In the lab, SrTiO3 (Pm-3m) shows a = 3.9 Å (cubic) and a density of 5.13 g/cm³ (synthetic). According to PBEsol, cubic strontium titanium trioxide [Pm-3m, cubic] has an a-axis length of 3.893 Å, a ρ of 5.164 g/cm^3, a mean NN distance of 2.108 Å, a shortest Ti–neighbor distance in the first coordination shell of 1.946 Å and a longest Ti bond length in the first coordination shell of 1.946 Å.
At the PBE level, ScInGa2O6 [R3, rhombohedral] (+2.4% biaxial strain in the (0001) plane) shows an E(ε) − E(0) of 13.53 meV atom⁻¹ and an average in-plane normal stress (+ tensile, − compressive) of 8.025 GPa.